First-principles data

We ran r2SCAN on r2SCAN+rVV10 geometries on Mg_Ga at the 180° domain wall parallel to (10-10) in hexagonal wurtzite GaN (zigzag inversion domain boundary (IDB*), charge state q = -1, one defect per 99 Å² of wall, planar wall motion) (remark: not checked against measurements) and found that its total barrier to moving the same area of domain wall with no defect present is 3.418 eV. We ran PBEsol on r2SCAN+rVV10 geometries on Al in place of Hf paired with a vacancy of O at the 180° domain wall on (010) in polar orthorhombic (Pca21) Hf0.5Zr0.5O2 (with the tetragonal pattern kept and the polar layers in register, cations ordered in planes that alternate along c, charge +1, defect at (0, 0, 0) and (0.25, -0.25, -0.25) of the non-polar parent's cell, 3-fold O site, one defect per 53 Å² of wall, wall moving with oxygen staying in its cation tetrahedron) (remark: not checked against measurements) and found that its total barrier to moving the same area of domain wall with no defect present is 0.127 eV.